Within DFT (PBEsol), the (110) surface of CoCuInBi [Pmc21] (12.9 Å film) is found to have a work function of 4.2 eV.

The (001) face of tetragonal Al5V4 [No. 139] (film 3.5 angstroms in thickness) was studied in DFT (LDA), where its work function equals 4.4 eV.